Simulation summary

Calculations on C on O's site with added H near the interface of amorphous SiO$_{2}$ on amorphous InGaZnO$_{4}$ (model 2) (depth in a-InGaZnO$_{4}$ = 3.4 Å, relative to interface 2) with HSE06 (remark: one site in one model; a metastable level; the glass itself may hold the carrier; this method missed its lab check) yield a trap energy E$_{T}$ − E$_{V}$ for the 0/-1 transition, with respect to the a-InGaZnO$_{4}$ valence band of 1.82 eV.